Simulation summary

At the DFT-r2SCAN level, orthorhombic Bi3CaO7 (space group Pnma) shows a formation energy of -1.42 eV per atom.

At the PBE0 level, monoclinic CdLuF5 (space group C2/c) shows a formation energy of -3.36 eV per atom.

At the DFT-r2SCAN level, hexagonal GaCuMgLi (space group P63mc) shows a formation energy of -0.20 eV per atom.

At the HSE06+D3 level, Ge3TeSe2 (space group P3m1) shows a formation energy of -0.17 eV per atom.